Calculated properties

We ran r²SCAN+rVV10 and r²SCAN on orthorhombic Ba₂ZnAs₂ (space group Ibam) and found that its electron polaron coupling constant α is 1.13, its electron polaron binding energy Ep is 24 meV, its e⁻ polaron eff. mass is 0.60 mₑ and its average LO phonon energy is 21 meV.
When niobium trisulphide-I (space group P-1) is calculated with r²SCAN+rVV10 and r²SCAN, the electron polaron coupling constant α is 0.130, the electron polaron binding energy Ep is 4.9 meV, the e⁻ polaron eff. mass is 0.54 mₑ, the hole Fröhlich parameter αh is 0.267, the Eb (hole polaron) is 9.8 meV and the polaron effective mass mp* (holes) is 1.6 mₑ.
When rhombohedral NaHoS₂ (space group R-3m) is calculated with r²SCAN, the electron polaron coupling constant α is 1.88, the electron polaron binding energy Ep is 73 meV, the e⁻ polaron eff. mass is 0.80 mₑ, the hole Fröhlich parameter αh is 2.25, the Eb (hole polaron) is 87 meV and the polaron effective mass mp* (holes) is 1.5 mₑ.
We ran r²SCAN on monoclinic SrInF₅ (space group C2/c) and found that its electron polaron coupling constant α is 5.12, its electron polaron binding energy Ep is 214 meV, its e⁻ polaron eff. mass is 2.6 mₑ and its average LO phonon energy is 39 meV.